Simulation summary

formula & space group & system & method & remark & specific surface energy [J/m^2] \\
\hline
(001) β-antimony(III,V) oxide surface & C2/c & 6.5 Å thick & r2SCAN meta-GGA & doubtful: it includes the strain energy of another functional's geometry & 1.41 \\
(112̄0) Hf₃O surface & P6₃22 & 5.5 Å thick & HSE06 hybrid DFT & doubtful: it includes the strain energy of another functional's geometry & 2.48 \\
(100) Cs₃PtO₄ surface & I4/mmm & 16.8 Å thick & r2SCAN meta-GGA & - & 0.44 \\
(112̄0) PdCo₂NiGe₂ surface & P3m1 & 6.0 Å thick & HISS & doubtful: it includes the strain energy of another functional's geometry & 0.97 \\
(100) La₄Cu₂O surface & I4/mmm & 4.9 Å thick & GGA-PBEsol & - & 0.88 \\
(112̄0) ZnAlPS surface & R3m & 5.7 Å thick & GGA-PBEsol & - & 0.80 \\
(100) Ni₈SnAs₂ surface & P1̄ & 12.3 Å thick & MS-PBEl & doubtful: it includes the strain energy of another functional's geometry & 1.44 \\
Mg5Rh4Ga2 & P-1 & (001) surface, 14.9 Å film & DFT-LDA & doubtful: it includes the strain energy of another functional's geometry & 1.92 \\
(100) U₂W surface & I4/mmm & 8.5 Å thick & HSE06 hybrid DFT & doubtful: it includes the strain energy of another functional's geometry & 2.28 \\
Na2Li2NpO5 & Cm & (010) surface, 9.0 Å film & GGA-PBEsol & - & 0.51 \\
(001) CaTl₂Br₄ surface & C2/m & 15.8 Å thick & r²SCAN+SOC & doubtful: it includes the strain energy of another functional's geometry & 0.08 \\
(100) CrRh₂Co surface & I4/mmm & 7.4 Å thick & r2SCAN meta-GGA & - & 2.29 \\